formula & symmetry & case & theory & remark & result \\
\hline
diamond cubic Si & Fd-3m & S-S pair (S$_\text{Si}$–S$_\text{Si}$), net spin 1 μB at charge +1 and 0 μB at charge 0 & r2SCAN & depends on the cell's size & mass-weighted displacement ΔQ between the charge states (+1/0) 0.39 amu^½ Å; largest displacement of an atom between the charge states (+1/0) 0.02 Å \\
alpha-Al$_2$O$_3$ & - & Fe in an interstitial position, net spin 1 μB at charge +3 and 0 μB at charge +2 & HISS & the spin is unsure & mass-weighted displacement ΔQ between the charge states (+3/+2) 1.07 amu^½ Å; largest displacement of an atom between the charge states (+3/+2) 0.08 Å \\
monoclinic HfO$_2$ & P2$_1$/c & vacancy-Al pair (V$_\text{O}$–Al$_\text{Hf}$), on the O site with 4 Hf neighbours at a mean 2.20 Å, net spin 0 μB at charge -1 and 1 μB at charge -2 & HISS & the pair isn't bound at some charges & mass-weighted displacement ΔQ between the charge states (-1/-2) 2.46 amu^½ Å; largest displacement of an atom between the charge states (-1/-2) 0.17 Å \\